Calculations on Sr2SiN2F2 (P-3m1) with PBEsol (remark: without LO-TO splitting) yield a highest zone-center phonon frequency of 1270 cm⁻¹.
Calculations on NiCuTe (F-43m) with vdW-DF3-opt1 (remark: without LO-TO splitting) yield a highest zone-center phonon frequency of 221 cm⁻¹.
Calculations on TiAgB (Cmcm) with r2SCAN (remark: without LO-TO splitting) yield a highest zone-center phonon frequency of 851 cm⁻¹.
Calculations on BeHgSn2As4 (I-42m) with PBEsol (remark: without LO-TO splitting) yield a highest zone-center phonon frequency of 496 cm⁻¹.